DFT results

With r2SCAN+rVV10, we obtain for H2S adsorbed on InP(100)-(2×2), ending in P dimers with one H each (coverage 0.72 per nm², intact) a nearest nonbonded approach of adsorbate S to surface In of 3.59 angstrom and a largest Δd(S-H) on adsorption of 0.006 angstrom.